First-principles data

We ran r2SCAN on Au₅Cu₆Ge [Immm] and found that its unscreened plasma energy of free electrons is 6.38 eV, its least unscreened plasma energy over polarisations is 5.62 eV, its plasmonic quality −ε1/ε2 at 633 nm is 1.4, its sunlight absorbed by an opaque piece is 23 %, its daylight through a 10 nm film is 35 % and its width of hyperbolic range is 0.00 eV.

We ran r2SCAN on Ge₂Mg₃PdSc₃ [P6̄2m] and found that its reflectance (450 nm) is 55 %, its reflectance (550 nm) is 50 %, its reflectance (633 nm) is 49 % and its reflectance (650 nm) is 50 %.